{"formula": "tetragonal HfO2:Ce (P42/nmc, Ce at 6.25% of cations)", "case": "epitaxial constraint: polar phase (001), biaxial strain -3%, orientation of lowest energy for this phase, 1 SQS, Hf30Ce2O64", "xc": "r²SCAN+rVV10", "mean Bader net atomic charge on cerium [e]": 2.41, "mean Bader net atomic charge on hafnium [e]": 2.73, "mean Bader net atomic charge on oxygen [e]": -1.36}
{"formula": "tetragonal (P42/nmc) HfO2 with Ce on 12.5% of the cation sites", "case": "clamped to the polar phase's (001) plane at 0% biaxial strain, in its own lowest orientation, one quasi-random Hf28Ce4O64 cell", "xc": "r²SCAN+rVV10", "remark": "the tetragonal cell is distorted, and is tetragonal only on average", "mean Bader net atomic charge on cerium [e]": 2.41, "mean Bader net atomic charge on hafnium [e]": 2.73, "mean Bader net atomic charge on oxygen [e]": -1.35}
{"formula": "polar orthorhombic (Pca21) Hf0.5Zr0.5O2 with Ce on 6.25% of the cation sites", "case": "(001) growth plane, -1% biaxial strain, disorder represented by a single quasi-random Hf15Zr15Ce2O64 supercell", "xc": "r²SCAN+rVV10", "mean Bader net atomic charge on cerium [e]": 2.41, "mean Bader net atomic charge on hafnium [e]": 2.73, "mean Bader net atomic charge on zirconium [e]": 2.69, "mean Bader net atomic charge on oxygen [e]": -1.35}
{"formula": "tetragonal Hf0.25Zr0.75O2:Ce (P42/nmc, Ce at 6.25% of cations)", "case": "stress-free, Zr23Hf7Ce2O64 SQS supercell, one configuration", "xc": "r²SCAN+rVV10", "mean Bader net atomic charge on cerium [e]": 2.42, "mean Bader net atomic charge on zirconium [e]": 2.70, "mean Bader net atomic charge on hafnium [e]": 2.74, "mean Bader net atomic charge on oxygen [e]": -1.34}
{"formula": "polar orthorhombic (Pca21) ZrO2 with Ce on 6.25% of the cation sites", "case": "epitaxial constraint: polar phase (111), biaxial strain +3%, orientation of lowest energy for this phase, 1 SQS, Zr30Ce2O64", "xc": "r²SCAN+rVV10", "mean Bader net atomic charge on cerium [e]": 2.42, "mean Bader net atomic charge on zirconium [e]": 2.69, "mean Bader net atomic charge on oxygen [e]": -1.34}
{"formula": "polar orthorhombic (Pca21) ZrO2 with Ce on 12.5% of the cation sites, with the dopants clustered on neighbouring sites", "case": "stress-free, Zr28Ce4O64 cell", "xc": "r²SCAN+rVV10", "mean Bader net atomic charge on cerium [e]": 2.42, "mean Bader net atomic charge on zirconium [e]": 2.69, "mean Bader net atomic charge on oxygen [e]": -1.33}
{"formula": "Ce-doped m-Hf0.5Zr0.5O2 (P21/c), 9.38 cat% Ce", "case": "stress-free, Zr15Hf14Ce3O64 SQS supercell, one configuration", "xc": "r²SCAN+rVV10", "mean Bader net atomic charge on cerium [e]": 2.41, "mean Bader net atomic charge on hafnium [e]": 2.72, "mean Bader net atomic charge on zirconium [e]": 2.68, "mean Bader net atomic charge on oxygen [e]": -1.34}
{"formula": "tetragonal HfO2:Ce (P42/nmc, Ce at 37.5% of cations)", "case": "stress-free, Hf20Ce12O64 SQS supercell, one configuration", "xc": "r²SCAN+rVV10", "remark": "the tetragonal cell is distorted, and is tetragonal only on average", "mean Bader net atomic charge on cerium [e]": 2.41, "mean Bader net atomic charge on hafnium [e]": 2.73, "mean Bader net atomic charge on oxygen [e]": -1.31}